1. FeLa2NaO6 in R-3: r²SCAN+U total magnetic moment per atom 0.00 μB/atom
2. AlSn5Sr2 in P4/mmm: DFT (r2SCAN) total magnetic moment per atom 0.00 μB/atom
3. GeNa2O6Te in R3: DFT (r2SCAN) total magnetic moment per atom 0.00 μB/atom
4. BeCoH6Na in P3m1: DFT (r2SCAN) total magnetic moment per atom 0.00 μB/atom
5. OPb in Pmn21: r²SCAN+rVV10 total magnetic moment per atom 0.00 μB/atom
6. CaO2Tl2 in R-3m: r²SCAN+rVV10 total magnetic moment per atom 0.00 μB/atom
7. GaTa2V3 in Amm2: DFT (r2SCAN) total magnetic moment per atom 0.00 μB/atom
8. Ba2Bi3Cd2Hg in Cmcm: r²SCAN+rVV10 total magnetic moment per atom 0.00 μB/atom
9. GeMnS2 in P4/mmm: r²SCAN+rVV10 total magnetic moment per atom 0.00 μB/atom
10. AgCl6Cs2La in Fm-3m: r²SCAN+rVV10 total magnetic moment per atom 0.00 μB/atom
11. H2OSc2 in P-3m1: DFT (r2SCAN) total magnetic moment per atom 0.00 μB/atom
12. LiO4PV in P4122: r²SCAN+U total magnetic moment per atom 0.00 μB/atom
13. Cl10NiSc6 in P-1: r²SCAN+rVV10 total magnetic moment per atom 0.00 μB/atom
14. OV in Pmmn: DFT (r2SCAN) total magnetic moment per atom 0.00 μB/atom
15. Fe2O5P in C2/c: r²SCAN+U total magnetic moment per atom 0.00 μB/atom
16. Li3MgPb4 in Im-3m: DFT (r2SCAN) total magnetic moment per atom 0.00 μB/atom
17. BeCaN2Sr in P4/mmm: DFT (r2SCAN) total magnetic moment per atom 0.00 μB/atom
18. Ag3(SeO4)Cl in P-43m: DFT (r2SCAN) total magnetic moment per atom 0.00 μB/atom
19. delafossite AgO2Rh: r²SCAN+rVV10 total magnetic moment per atom 0.00 μB/atom
20. Hg2SrY in Fm-3m: DFT (r2SCAN) total magnetic moment per atom 0.00 μB/atom
21. H2K3LuO8Si2 in P-1: DFT-PBEsol total magnetic moment per atom 0.00 μB/atom
22. ThMgGe in I4/mmm: DFT (r2SCAN) total magnetic moment per atom 0.00 μB/atom
23. As2NaO7Sc in C2: DFT (r2SCAN) total magnetic moment per atom 0.00 μB/atom
24. CaO4Rh2 in Pnma: DFT (r2SCAN) total magnetic moment per atom 0.00 μB/atom
25. RbBr3 in P4/mmm: r²SCAN+rVV10 total magnetic moment per atom 0.00 μB/atom
26. SeTl in I4/mcm: HSE06+D3 total magnetic moment per atom 0.00 μB/atom
27. beta-MnSe: hybrid DFT (HSE06) total magnetic moment per atom 0.00 μB/atom
28. Au3Cl6Sc in R-3: r²SCAN+rVV10 total magnetic moment per atom 0.00 μB/atom
29. CaLuNi in Pmmn: DFT (r2SCAN) total magnetic moment per atom 0.00 μB/atom
30. NdSbTe in P4/nmm: r²SCAN+rVV10 (remark: 4f moments left out) total magnetic moment per atom 0.00 μB/atom
31. Pd2Sr2Zn in Immm: DFT (r2SCAN) total magnetic moment per atom 0.00 μB/atom
32. MnBr2 in Fd-3m: r²SCAN+U+rVV10 total magnetic moment per atom 0.00 μB/atom